Calculated properties

Formula & Space group & Case & Functional & Remark & Result & experiment \\
\hline
Cu₂CdSiS₄ & I4̄2m, No. 121 & - & r2SCAN & - & onset of strong absorption (10 per μm) 2.825 eV; reflectance at 589 nm 23.81 %; refractive index at 589 nm 2.900; extinction coefficient at 589 nm 0.121; refractive index at 193 nm 2.250; extinction coefficient at 193 nm 1.465 & - \\
Cu₂ZnSiS₂Te₂ & C2, No. 5 & - & PBEsol & - & onset of strong absorption (10 per μm) 1.777 eV; reflectance at 589 nm 33.98 %; refractive index at 589 nm 3.634; extinction coefficient at 589 nm 0.737; refractive index at 193 nm 1.755; extinction coefficient at 193 nm 2.168 & - \\
BaOsSbO₆ & P312, No. 149 & - & MS-B86bl & - & onset of strong absorption (10 per μm) 2.789 eV; reflectance at 589 nm 16.53 %; refractive index at 589 nm 2.370; extinction coefficient at 589 nm 0.005; refractive index at 193 nm 2.456; extinction coefficient at 193 nm 0.923 & - \\
Mg₃Al₂P₄ & C2/c, No. 15 & - & mTASK & - & onset of strong absorption (10 per μm) 4.183 eV; reflectance at 589 nm 19.85 %; refractive index at 589 nm 2.607; extinction coefficient at 589 nm 0.000; refractive index at 193 nm 2.682; extinction coefficient at 193 nm 2.556 & - \\
CCl4 & I-42m & - & r2SCAN+D3(BJ) & - & onset of strong absorption (10 per μm) 5.980 eV; reflectance at 589 nm 7.817 %; refractive index at 589 nm 1.776; extinction coefficient at 589 nm 0.000; refractive index at 193 nm 2.233; extinction coefficient at 193 nm 0.316 & - \\
GeSiO₃ & Pm3̄m, No. 221 & with the lattice vectors of GeTiO₃ & r2SCAN & - & onset of strong absorption (10 per μm) 3.498 eV; reflectance at 589 nm 21.36 %; extinction coefficient at 589 nm 0.000; refractive index at 193 nm 1.948; extinction coefficient at 193 nm 2.326 & - \\
Xe & Im-3m & at 0.5 GPa & r2SCAN+D4 & - & onset of strong absorption (10 per μm) 7.671 eV; reflectance at 589 nm 4.749 %; refractive index at 589 nm 1.557; extinction coefficient at 589 nm 0.000; refractive index at 193 nm 1.809; extinction coefficient at 193 nm 0.000 & Xe (solid, Fm-3m) at ambient pressure: refractive index 1.443 (at 546.1 nm, solid at the triple point) \\
Ag₃CuS₂ & I4₁/a, No. 88 & -0.8% biaxial strain parallel to (001) & DD-r2SCANH & - & onset of strong absorption (10 per μm) 2.568 eV; reflectance at 589 nm 28.77 %; refractive index at 589 nm 3.301; refractive index at 193 nm 1.969; extinction coefficient at 193 nm 1.681 & - \\
Au2SiSe3 & Cmc21 & - & HSE06 & doubtful: it relaxed to a cell whose proportions differ from the given one's by over 8% & onset of strong absorption (10 per μm) 3.801 eV; reflectance at 589 nm 17.58 %; refractive index at 589 nm 2.444; extinction coefficient at 589 nm 0.000; refractive index at 193 nm 1.955; extinction coefficient at 193 nm 1.613 & - \\
copper trifluoride & C2/m, No. 12 & +4.5% [010]/[001] shear strain & rev-vdW-DF2 & - & onset of strong absorption (10 per μm) 1.620 eV; reflectance at 589 nm 23.70 %; refractive index at 589 nm 2.594; extinction coefficient at 589 nm 0.826; refractive index at 193 nm 1.045; extinction coefficient at 193 nm 0.000 & - \\
Cs₂PbZn₂S₄ & C2/m, No. 12 & +0.8% biaxial strain parallel to (001) & revPBE0 & - & onset of strong absorption (10 per μm) 4.410 eV; reflectance at 589 nm 15.22 %; refractive index at 589 nm 2.279; extinction coefficient at 589 nm 0.000; refractive index at 193 nm 2.265; extinction coefficient at 193 nm 1.540 & - \\
BaCaAl2O5 & Cm & on the lattice of SrCaAl2O5 & r2SCAN & - & onset of strong absorption (10 per μm) 4.782 eV; reflectance at 589 nm 10.03 %; refractive index at 589 nm 1.927; extinction coefficient at 589 nm 0.000; refractive index at 193 nm 2.193; extinction coefficient at 193 nm 0.198 & - \\
Y₂ScTiO₆ & R3̄, No. 148 & - & GW (G₀W₀@HSE06) & - & onset of strong absorption (10 per μm) 3.157 eV; reflectance at 589 nm 12.97 %; refractive index at 589 nm 2.125; extinction coefficient at 589 nm 0.000; refractive index at 193 nm 2.244; extinction coefficient at 193 nm 0.057 & - \\
α-tellurium(IV) oxide & - & +1% biaxial strain parallel to (001) & r2SCAN & - & onset of strong absorption (10 per μm) 3.753 eV; reflectance at 589 nm 16.87 %; refractive index at 589 nm 2.394; extinction coefficient at 589 nm 0.000; refractive index at 193 nm 1.881; extinction coefficient at 193 nm 1.442 & unstrained TeO2 (P41212): refractive index 2.26 (at 633 nm) \\
LuScCu₂O₂Se₂ & P4mm, No. 99 & -1.5% [110] uniaxial strain & HSE06 & - & onset of strong absorption (10 per μm) 2.946 eV; reflectance at 589 nm 24.51 %; refractive index at 589 nm 2.961; extinction coefficient at 589 nm 0.000; refractive index at 193 nm 3.011; extinction coefficient at 193 nm 1.471 & - \\
CdSnO3 & R-3c & +1% biaxial strain in the (0001) plane & DD-r2SCANH & - & onset of strong absorption (10 per μm) 4.175 eV; reflectance at 589 nm 11.11 %; refractive index at 589 nm 2.000; extinction coefficient at 589 nm 0.000; refractive index at 193 nm 2.145; extinction coefficient at 193 nm 0.411 & - \\
CuHg₂AlTe₄ & Pmn2₁, No. 31 & -3% uniaxial deformation along [100], cell otherwise fixed & HSE06 & - & onset of strong absorption (10 per μm) 2.288 eV; reflectance at 589 nm 31.37 %; refractive index at 589 nm 3.509; extinction coefficient at 589 nm 0.348; refractive index at 193 nm 1.875; extinction coefficient at 193 nm 2.315 & - \\
In₃Al₂As₃Sb₂ & Imm2, No. 44 & - & r2SCAN+D3(BJ) & - & onset of strong absorption (10 per μm) 1.960 eV; reflectance at 589 nm 36.99 %; refractive index at 589 nm 4.000; extinction coefficient at 589 nm 0.625; refractive index at 193 nm 1.096; extinction coefficient at 193 nm 2.321 & - \\
Ca2OsBiO6 & R-3 & -2% biaxial strain in the (0001) plane & HSE12 & doubtful: the result may have an error that comes from the set-up or the analysis & onset of strong absorption (10 per μm) 3.205 eV; reflectance at 589 nm 17.33 %; refractive index at 589 nm 2.426; extinction coefficient at 589 nm 0.000; refractive index at 193 nm 1.996; extinction coefficient at 193 nm 0.945 & - \\
CdSc₂SnO₆ & R3, No. 146 & +1% [0001] uniaxial strain & r2SCAN & - & onset of strong absorption (10 per μm) 4.473 eV; reflectance at 589 nm 12.79 %; refractive index at 589 nm 2.114; extinction coefficient at 589 nm 0.000; refractive index at 193 nm 2.482; extinction coefficient at 193 nm 1.323 & - \\
Cu₂AlBS₄ & C2, No. 5 & - & PBEsol & - & onset of strong absorption (10 per μm) 2.842 eV; reflectance at 589 nm 27.23 %; refractive index at 589 nm 3.183; extinction coefficient at 589 nm 0.018; refractive index at 193 nm 2.946; extinction coefficient at 193 nm 1.625 & - \\
BaBi2S4 & Cmcm & - & HSE06 & - & onset of strong absorption (10 per μm) 2.487 eV; reflectance at 589 nm 33.16 %; refractive index at 589 nm 3.712; refractive index at 193 nm 1.322; extinction coefficient at 193 nm 1.577 & - \\
chalcopyrite silver gallium diselenide & - & +2.25% [001]/[110] shear strain & r2SCAN & - & onset of strong absorption (10 per μm) 2.260 eV; reflectance at 589 nm 27.48 %; refractive index at 589 nm 3.160; extinction coefficient at 589 nm 0.350; refractive index at 193 nm 2.206; extinction coefficient at 193 nm 1.856 & unstrained AgGaSe2 (chalcopyrite, I-42d): refractive index 2.57 \\
Bi₂GeO₅ & Cmc2₁, No. 36 & - & PBEsol & - & onset of strong absorption (10 per μm) 3.744 eV; reflectance at 589 nm 18.89 %; refractive index at 589 nm 2.538; extinction coefficient at 589 nm 0.000; refractive index at 193 nm 2.408; extinction coefficient at 193 nm 1.503 & - \\